Simulation summary

Ca3AuAl3Ge2 (space group P31m), neutral Ge-on-Ca antisite, 27-atom cell; HSE06; density of states within about 0.4 eV of the Fermi level: 0.146 states/eV per atom
Ag₂Al (space group Fmmm); r2SCAN; density of states within about 0.4 eV of the Fermi level: 0.223 states/eV per atom
Pt₂Pd₅Al (space group Pbam), neutral Al vacancy, periodic cell with 32 atoms; WC; density of states within about 0.4 eV of the Fermi level: 1.152 states/eV per atom
Lu5Ga3O (space group Fmmm), neutral Lu vacancy (4-fold site), 36-atom cell; PBEsol; density of states within about 0.4 eV of the Fermi level: 0.571 states/eV per atom
HfPd3Ga2 (space group P-3m1); rMS-RPBEl; density of states within about 0.4 eV of the Fermi level: 0.438 states/eV per atom
TaNbC (space group P3m1), neutral Ta vacancy, periodic cell with 27 atoms; PBEsol; density of states within about 0.4 eV of the Fermi level: 0.484 states/eV per atom
Mg6CuGa2 (space group P-62m), neutral Ga-on-Mg antisite (12-fold site), 27-atom cell; mBEEF; density of states within about 0.4 eV of the Fermi level: 0.376 states/eV per atom
SrYNi2Ge4 (space group C2), Ba substituting for Sr, 1 in 4; PBEsol; density of states within about 0.4 eV of the Fermi level: 0.433 states/eV per atom
CaSb₃ (space group C2/m), neutral Sb self-interstitial, periodic cell with 32 atoms; HSE06; density of states within about 0.4 eV of the Fermi level: 0.217 states/eV per atom
La₂Pt₄InSi₃ (space group C222), substitutional Zn impurity at the Si site (4-fold site), 1 out of 9; PBEsol; density of states within about 0.4 eV of the Fermi level: 0.544 states/eV per atom
NbRhPtCu (space group I-4m2), substitutional Ni impurity at the Pt site, 1 out of 8; r2SCAN; density of states within about 0.4 eV of the Fermi level: 0.415 states/eV per atom
Hf₅Co₂Pt (space group Fmmm); HSE06 (remark: doubtful: it relaxed to a cell whose proportions differ from the given one's by over 8%); density of states within about 0.4 eV of the Fermi level: 0.697 states/eV per atom